Simulation summary

harmonic transition-state theory on r²SCAN+rVV10//rev-vdW-DF2 gives the reaction CH3CH2OH* → CH3CHOH* + H* on Rh(111) precovered with 1.9 (Cp) per nm² (1.57 nm² cell) (remark: the same calculation in rev-vdW-DF2 missed its lab check on clean surfaces' barriers; any barrier to entering the layer is left out; the slab's lower magnetic state isn't used) a log10(reaction probability per collision from the gas) at 300 °C, site blocking by the layer ignored of -1.3. HSE06 ΔSCF on r²SCAN geometries predicts that an O atom (neighbours Ga at 1.85 Å (which has 4 O), Ga at 1.87 Å (4 O), In at 2.28 Å (6 O); 2.49 Å from the defect) at an O vacancy (charge 0; the missing O was bonded to 2 Ga and 1 Zn; nearest metals Ga at 1.6 Å, Zn at 1.7 Å, Ga at 2.2 Å, Ga at 2.6 Å and In at 3.3 Å) in amorphous In-Ga-Zn oxide (In:Ga:Zn = 1:4:1) (remark: not checked against measurements; a learned potential made the glass) has an O 1s binding energy relative to the average for oxygen in the defect-free film of -0.14 eV. ωB97M-V/SMD//B3LYP-D4 gives aqueous-phase H2F3⁻-induced scission of the silicon–oxygen bond in Si(OH)3-OPO(OH)2 (a cluster representing phosphorus-doped silica glass) (3 additional explicit waters, etchant concentration 1 mol/L, associative mechanism, alternative to the lowest-energy path located) (remark: this method missed its lab check) an effective activation Gibbs energy at 25 °C (maximum rise above the lowest preceding minimum, reactants included) of 43.5 kJ/mol. HSE06-D3(BJ)//r²SCAN+rVV10 with a ωB97M-V cluster correction predicts that the reaction SnH3* + H* → SnH2* + H2(g) (elimination from an adsorbed fragment; the group's H leaves with the other site's H) at two bonded surface atoms (Ge-SnH3 and Ge-H) on Ge(110) surface with its remaining dangling bonds terminated by H (1.36 nm² surface cell) (remark: not checked against measurements) has a barrier height of 1.84 eV and a barrier for the back reaction of the adsorbed products of 0.53 eV. r2SCAN predicts that the Al-Al pair (AlGa–AlGa) in beta-gallium sesquioxide (space group C2/m, monoclinic) (defect charge 0, Ga site with CN = 6, host d(Ga–O) = 1.94–2.08 Å) (remark: such values missed their lab check, which had only other elements) has a mean initial-state Ga 2p binding energy shift of 2 atoms at 2.6 Å from the defect centre, relative to the pristine crystal of 0.03 eV and a mean initial-state Ga 2p binding energy shift of 2 atoms at 4.0 Å from the defect centre, relative to the pristine crystal of 0.04 eV. HSE06 on r²SCAN geometries gives an O atom (bonded to 4 In; 3.55 Å from the defect) at interstitial H (charge -1; as a hydroxyl; nearest metals Zn at 2.4 Å, In at 2.6 Å, In at 2.7 Å, Zn at 2.8 Å and In at 2.9 Å) in a-InZnO (In:Zn = 2:1) (remark: such values missed their lab check; a learned potential made the glass; it may ionize in a larger cell; metals trap two of the electrons, and in HSE06 such forms are almost never as stable as charge +1; includes a lasting rearrangement of the glass; the sign means little, as η is near 1) an oxygen-17 quadrupolar coupling C_Q of 2.41 MHz. r²SCAN+rVV10 on rev-vdW-DF2 geometries gives an ordered monolayer of the thiol C6H5F9S (R-SH → RS* + ½ H2, R = 1H,1H,2H,2H-perfluorohexyl) on bare Au(111) (2.29 molecules per nm², 1 per cell) (remark: not checked against measurements; without the herringbone reconstruction) a work function Φ of the uncoated substrate of 5.29 eV. RPBE//rev-vdW-DF2 gives the reaction IrF6* + Si* → IrF5* + SiF* on Si-terminated IrSi(011) (axes b < a < c) precovered with 7.6 Si per nm² (surface cell area 1.57 nm²) (remark: the surface itself rearranges; the clean surface's value is doubtful; only an estimate, as no saddle converged; it binds differently on the clean surface; the top lies below the separated reactants or products) a change in transition-state energy from the clean surface, with both energies relative to the gas of -1.27 eV. PBEsol on r²SCAN geometries gives the recoil ejection of HfF from the surface of fluorinated monoclinic HfO2(-111) surface with 18.3 F atoms per nm² (kick along the outward surface normal applied to HfF as a unit, 4 Hf-O and 4 Hf-F surface bonds, Hf 2.02 Å beneath the topmost atom, 1.31 nm² supercell, T = 0 K) (remark: not checked against measurements) an unrelaxed binding energy of HfF (cost of removal as a neutral unit, all atoms fixed) of 19.66 eV. HSE06 gives the Ti-Al pair (TiSi–AlSi) in β-trisilicon tetranitride (charge 0, spin 1/2, about C1 symmetry, nucleus: Al with 4 N at 1.81 to 1.90 Å, part of the defect, 1.9 Å from the atom with the most spin) (remark: the isotropic part lacks core polarization) a ²⁷Al isotropic hyperfine coupling constant of -19.4 MHz and a b(²⁷Al) = (A_∥ − A_iso)/2 of 0.45 MHz. RPBE//rev-vdW-DF2 gives Cu(hfac)(cod) adsorbed on Al-terminated θ-CuAl2(001) precovered with 15.9 Al per nm² (1.83 nm² cell, cod: 1,5-cyclooctadiene, hfac: hexafluoroacetylacetonate) (remark: the same calculation in rev-vdW-DF2 missed its lab check on clean surfaces; the surface itself rearranges; a bond is so stretched that an adsorbate may be little more than its pieces; an adsorbed state may be short-lived; it may split as it lands; the clean surface was searched harder than the layer) an adsorption energy relative to that on the clean surface (positive = destabilized) of -0.08 eV. HSE06 predicts that diffusion of interstitial Mg in cubic calcium difluoride (path: the lowest for long-range travel, charge +2) (remark: not checked against measurements) has a diffusion barrier of 1.98 eV. HSE06 predicts that Sc on Ga's site next to interstitial F in wurtzite GaN (space group P63mc) (charge 0, spin 1/2, about Cs symmetry, nucleus: N with 4 Ga at 1.93 to 1.96 Å, 2.77 Å from the atom with the most spin) (remark: this charge is never the stable one) has a ¹⁴N principal hyperfine coupling constant (smallest in magnitude) of 9.22 MHz, a principal component of A(¹⁴N) with the second-largest magnitude of 9.34 MHz, a largest-magnitude principal value of the ¹⁴N hyperfine tensor of 21.2 MHz and a core spin-polarisation contribution to the ¹⁴N Fermi contact term of -3.81 MHz. optB88-vdW on rev-vdW-DF2 geometries predicts that an ordered monolayer of the thiol C11H22S (R-SH → RS* + ½ H2, R = undec-10-enyl) on clean RuAl(110) (remark: not checked against measurements; r2SCAN+rVV10's magnetism here may be an artefact; a small difference, which magnifies errors) has a differential reaction energy per molecule from 3.19 to 3.99 molecules/nm² (negative = favorable) of -3.9 eV and a differential reaction energy per molecule from 3.99 to 5.32 molecules/nm² (negative = favorable) of -2.6 eV. r2SCAN gives the Cu_Mo-H_i pair in molybdenum (Mo) (space group Im-3m, cubic) (108-atom host supercell) (remark: not checked against measurements) an E_b of the most stable configuration found (E_b > 0 for attraction) of 0.405 eV. ωB97M-V//r²SCAN+rVV10 gives the ligand transfer F* + B(CH3)3 → CH3* + BF(CH3)2, which hands CH3 to a top Mg atom (originally bonded to 5 F) on MgF2(110) (1.58 nm² surface cell) (remark: r2SCAN+rVV10 missed its lab check on barriers; a lower path may exist; the product has a lower form) a maximum energy climb along the path through desorption, from any state to a later one of 3.12 eV.